DFT results

crystal  space group  system  method  remark  result
nickel monoaluminide(111) surface  #221  outer planes as cut: Ni/Al/Ni/Al at depths of 0.0/0.8/1.7/2.5 Å  rev-vdW-DF2  not checked against measurements  surface energy per unit area (at mid-range chemical potentials) 2.34 J/m^2; surface energy per unit area (Al-poor limit) 2.19 J/m^2; surface energy per unit area (Al-rich limit) 2.48 J/m^2
gas-phase reaction GaH2F → GaH2 + F  -  -  ωB97M-V//PBE0-D3(BJ)  not checked against measurements  BDE at 298 K 550.9 kJ mol⁻¹; Gibbs free energy of reaction at 298 K and 1 bar 512 kJ mol⁻¹; Gibbs free energy of reaction at 500 K and 1 bar 485 kJ mol⁻¹; Gibbs free energy of reaction at 700 K and 1 bar 458 kJ mol⁻¹
initially bare Si(100), with buckled dimers (p(2×2)), after adsorbing 3.4 Br per nm²  -  removal of one surface atom as SiBr(g), 1.18 nm² cell  HSE06//r²SCAN+rVV10  not checked against measurements; an upper bound  energy required for removal at the least strongly held site found, any ligands being taken from the surface 5.94 eV
hydroxylated monoclinic ZrO2(-111), with 4.5 bridging OH per nm², carrying the product of Mo(CO)6 → Mo(CO)5* + CO  -  reaction Mo(CO)5* + H2 → Mo(CO)4(H2)* + CO, slab cell with a surface area of 1.33 nm²  r²SCAN+rVV10  -  Mo–H bond length of the newly formed bond in the product 2.03 Å
low-density amorphous structure of InGaZnO4 at 5.53 grams per cubic centimetre  -  In atom (with a share of the trapped electrons; neighbours O at 2.13, 2.15, 2.19 and 2.35 Å; nearest metal In at 3.10 Å; 1.92 Å from the defect) at an O vacancy (charge 0; the missing O was bonded to 2 In and 2 Zn; nearest metals In at 1.6 Å, In at 1.9 Å, Zn at 2.4 Å, Zn at 3.1 Å and Ga at 3.6 Å)  r²SCAN ΔSCF  not checked against measurements; a learned potential made the glass  In 3d chemical shift in binding energy, referenced to the average of all In sites in the defect-free film -0.20 eV
gas-phase dissociative electron attachment e⁻ + Se(SiMe3)F → SeF + SiMe3⁻  -  -  B2GP-PLYP-D3(BJ)//ωB97X-D3(BJ)  not checked against measurements  reaction threshold energy from thermochemistry at 0 K 2.56 eV
gas-phase ligand exchange MoH2Cp2 + AlCl3 → MoHCp2Cl + AlHCl2  -  -  ωB97M-V//ωB97X-D3(BJ)  -  Eckart κ(T) for the highest transition state at T = 100 °C 1; Eckart κ(T) for the highest transition state at T = 200 °C 1; Eckart κ(T) for the highest transition state at T = 300 °C 1; Eckart κ(T) for the highest transition state at T = 400 °C 1
cyclo-CCCH2CHCCHCHCH2 adsorbed on Rh(211)  -  -  optB88-vdW//rev-vdW-DF2  the same calculation in rev-vdW-DF2 missed its lab check  E_f (vs. CH4(g), H2(g)) 7.55 eV
the gas-phase dissociative ionization e⁻ + AlH(SH) → Al(SH)⁺ + H + 2 e⁻  -  -  CCSD(T)//ωB97X-D3(BJ)  not checked against measurements  reaction threshold energy from thermochemistry at 0 K 10.36 eV
NH2/NH3-terminated AlN(0001), with NH2 on 3/4 and NH3 on 1/4 of the topmost Al atoms  -  reaction Mo(cht)(CO)3 → Mo(cht)(CO)2* + CO (Mo(cht)(CO)3 = tricarbonyl(cycloheptatriene)molybdenum), slab cell with a surface area of 1.00 nm²  HSE06-D3(BJ)//r²SCAN+rVV10  r2SCAN+rVV10 missed its lab check on barriers; the polar slab has an unscreened field  transition-state energy relative to the adsorbed state 1.76 eV; TS energy relative to separated reactants 1.01 eV
free-standing HfO2 slab (parent phase: polar orthorhombic Pca21, orientation: (111), cation layers: 8)  -  polar axis: c, surface substitution: one O by 2 F, substitutions per face: 4, cell area: 45 Å²  PBEsol on r²SCAN+rVV10 geometries  not checked against measurements  relative energy of the parent bulk polymorph, referenced to bulk monoclinic P21/c 60.0 meV per cation; vacuum-level shift on going from the negatively to the positively polarised face -2.13 eV
dissociative electron attachment to gas-phase SbFCl yielding SbCl⁻ + F  -  -  B2GP-PLYP-D3(BJ)//ωB97X-D3(BJ)  not checked against measurements  reaction threshold energy from thermochemistry at 0 K 2.85 eV
CoSi2  Fm-3m  fluorite-type structure, under a constant hydrostatic pressure of 4 GPa, in tension along [111], other stresses relaxed, stress and strain counted from the hydrostatic state  r2SCAN meta-GGA  -  ΔV/V0 at 1% tensile strain 0.4 %; ΔV/V0 at 2.5% tensile strain 1.0 %; ΔV/V0 at 5% tensile strain 2.0 %; ΔV/V0 at 7.5% tensile strain 2.7 %; ΔV/V0 at 8.8% tensile strain 3.0 %
reaction Ir(CH2CHCH2)(CO)3(g) → Ir(s) + 1/2 CH3CHCH2(g) + 1/2 CH2CCH2(g) + 3 CO(g)  -  -  rev-vdW-DF2  this method missed its lab check, putting depositions too far uphill  electronic energy of reaction 2.32 eV; Gibbs free energy of reaction at 200 °C and 1 bar partial pressure of each gas 0.04 eV; Gibbs free energy of reaction at 300 °C and 1 bar partial pressure of each gas -0.39 eV; Gibbs free energy of reaction at 400 °C and 1 bar partial pressure of each gas -0.81 eV
InMe3 adsorbed on Ru(0001), with a quarter layer of O in hcp hollows (2×2)  -  coverage 0.99 per nm², intact  r²SCAN+rVV10  at best metastable, as a reacted form is lower in r2SCAN+rVV10  length of the shortest adsorbate-to-surface In-Ru bond 3.02 Å; largest In-C bond length change upon adsorption 0.048 Å; largest C-H bond length change upon adsorption 0.022 Å
aqueous-phase B–O bond-breaking reaction between HF and [BF(OH)2-OH]⁻  -  3 additional explicit H₂O, etchant at 1 mol L⁻¹, alternative pathway (direct, no adduct) rather than the lowest found  PBE0-D3(BJ)/SMD//B3LYP-D4  this method missed its lab check  ΔG‡ at 25 °C (maximum rise in G from the reactants or any prior minimum) 65.6 kJ mol⁻¹
clean (0001) face of beta-Si3N4  -  etch step *Si + *NH2 + HCl(g) → *Si-Cl + NH3(g) (HCl turning NH2 into NH3; once the site has reacted with 2 HCl), 1.50 nm² slab model  transition-state theory on HSE06-D3(BJ)//r²SCAN+rVV10  not checked against measurements; the products lie above the transition state; the surface is metastable, as it has a lower form  log10 reaction rate (s⁻¹ per free site, from gas, 1 Torr, 250 °C) 4.3; log10 reaction rate (s⁻¹ per free site, from gas, 1 Torr, 600 °C) 3.8; log10 of the forward rate constant (s⁻¹) at 25 °C, starting from the adsorbed reactant 3.8; log10 of the forward rate constant (s⁻¹) at 250 °C, starting from the adsorbed reactant 7.7; log10 of the forward rate constant (s⁻¹) at 600 °C, starting from the adsorbed reactant 9.8
α-quartz SiO2  P3221  N on O's site next to N on O's site, charge +1, spin 1/2, about C1 symmetry, nucleus: Si with 3 O at 1.58 to 1.61 Å and 1 N at 1.81 Å, 1.81 Å from the atom with the most spin  HSE06 hybrid DFT  the isotropic part lacks core polarization  isotropic hyperfine interaction with the ²⁹Si nucleus 13.3 MHz; b(²⁹Si) (A∥ = a + 2b) -0.64 MHz
C substituting for O, with F added, near the a-HfO2/a-In2O3 interface  -  in the amorphous In2O3, 6.4 Å away from interface 1  HISS  one site in one model; shallow levels aren't counted; includes a wider rearrangement of the stack  q for E_VBM ≤ EF ≤ E_CBM in a-In2O3 3 e
surface reaction CH2CCCHCHCHCC_ads → CH2CCCHCHCH_ads + C2_ads at the Al/Ir-terminated (110) surface of IrAl  -  -  r²SCAN+rVV10//rev-vdW-DF2  the same calculation in rev-vdW-DF2 missed its lab check  intrinsic activation energy of the surface step, from the adsorbed reactant 1.20 eV
Sr3Al2Ge2  Immm  r2SCAN structure, axes a < b < c  r²SCAN with spin–orbit coupling  -  areal ballistic conductance for transport normal to the (001) plane 0.0454 ×10¹⁵ S/m²; areal ballistic conductance for transport normal to the (100) plane 0.232 ×10¹⁵ S/m²; areal ballistic conductance for transport normal to the (010) plane 0.176 ×10¹⁵ S/m²; areal ballistic conductance for transport normal to the (110) plane 0.223 ×10¹⁵ S/m²; areal ballistic conductance for transport normal to the (101) plane 0.227 ×10¹⁵ S/m²; areal ballistic conductance for transport normal to the (011) plane 0.172 ×10¹⁵ S/m²
pristine C54-TiSi2(001)  -  reaction MoCl5 → MoCl5* (between the inhibitors) at a full inhibitor layer of butylphosphonic acid (bound by BuPO3H2 → PC4H10O3* + H*; 3.8 per nm²), surface cell area 1.57 nm², p = 10 Pa  transition-state theory on r²SCAN+rVV10  not checked against measurements; each molecule is taken to wait as the bound ion; from a constrained structure, not a true saddle; the adsorbed precursor is ionized, so this holds only at about one per cell; the product can fall back, so it assumes a further step that takes 1 s; the slab has a lower form; the top may be a constrained point on the way into the layer; with estimated vibrations  log10(r_net / s⁻¹) per site at 250 °C, competing reactions neglected -4.8; log10(r_net / s⁻¹) per site at 400 °C, competing reactions neglected -4.3; log10(r_net / s⁻¹) per site at 550 °C, competing reactions neglected -4.6
gaseous NbS  -  name: niobium monosulfide  CCSD(T)//ωB97X-D3(BJ)  not checked against measurements  ionization energy without geometry relaxation 7.29 eV; adiabatic ionisation energy 7.30 eV; vertical electron affinity (VEA) 1.30 eV
gaseous MoCpF2⁻  -  anion of: (cyclopentadienyl)difluoromolybdenum  ωB97M-V//ωB97X-D3(BJ)  -  ground-state multiplicity 3
bcc-Mo asymmetric 52.2° Σ75 (3 -4 0)/(2 -11 10) grain boundary with Cl impurities  -  lowest configuration found in the search, areal density 5.37 solute atoms/nm²  r2SCAN meta-GGA  not checked against measurements; the solute changed the boundary's structure; a lower structure may exist  E_seg relative to the most stable site in bulk Mo, averaged per solute atom (negative if bound) -3.82 eV
amorphous Ga-Zn mixed oxide with a molar Ga-to-Zn ratio of 2:1  -  O atom (bonded to 2 Ga and 1 Zn at 1.87 to 1.90 Å), pristine, quenched model 2  HSE06 on r²SCAN geometries  such values missed their lab check; a learned potential made the glass  ¹⁷O C_Q 5.06 MHz
C  Fd-3m  Se on C's site, charge +2, no free-carrier scattering, 1e20 defects/cm³  r²SCAN + T-matrix and Boltzmann transport  this method missed its lab check on dopants that give free carriers  relative decrease in lattice thermal conductivity κL at 300 K 75 %; thermal resistivity increment ΔW (300 K) 1.3 m K/kW
α-alumina  -  H interstitial paired with Ca on the Al site, charge +2, C1 symmetry, local vibrational mode: the highest of 2, mainly a stretch of O-H  r2SCAN meta-GGA  rough, as the stretch pulls hard on its neighbours  harmonic frequency shift on replacing the defect's hydrogen with deuterium -904.3 1/cm; harmonic H/D frequency ratio with the defect's H replaced by D 1.375; harmonic isotopic shift on replacing ¹⁶O with ¹⁸O at a site 0.99 Å from the defect's H -10.2 1/cm
amorphous Si2N2O (1.7 NH2/nm², 3.4 OH/nm², 3.4 NH/nm²)  -  reaction O-H* + HfCp(NMe2)3 → O-Hf(NMe2)3* + CpH (HfCp(NMe2)3 = (cyclopentadienyl)tris(dimethylamido)hafnium), slab cell with a surface area of 1.18 nm²  rev-vdW-DF2//r²SCAN+rVV10  r2SCAN+rVV10 missed its lab check on barriers; its edge-sharing tetrahedra may be unusually reactive; one patch of a glass that a learned potential made; the slab has a lower form  transition-state energy relative to the adsorbed state 0.96 eV; TS energy relative to separated reactants 0.09 eV
single H2S molecule on suspended single-layer h-BN containing a one-ring, six-atom vacancy with 6 singly H-terminated edge atoms  -  at the vdW adsorption minimum  r²SCAN+rVV10  -  d_min(H_mol–B_sheet) 3.13 Å; d_min(S_mol–H_sheet) 3.34 Å; longest S-H bond length in the molecule 1.343 Å; displacement of the most displaced sheet atom 0.36 Å; magnetic moment from the integrated net spin density 0.00 μB
Ti single atom on pristine GaSe monolayer, free-standing  -  -  rev-vdW-DF2 on r²SCAN+rVV10 geometries  not checked against measurements; the highest hop lies on one face, not in the crossing; a lower state that displaces an atom of the sheet isn't counted  penetration barrier through the sheet from the most stable site 1.47 eV
complexation equilibrium [Zn(H2PO4)(H2O)5]⁺ + H2PO4⁻ ⇄ [Zn(H2PO4)2(H2O)3] + 2 H2O in water  -  ligand, in any protonation state: phosphate  PBE0-D3(BJ)/SMD//B3LYP-D4 with 12 explicit outer waters  the same calculation in ωB97M-V/SMD missed its lab check; the method's mean absolute error on like measurements is 2.2 log units  log₁₀ K_bind (25 °C) 1.8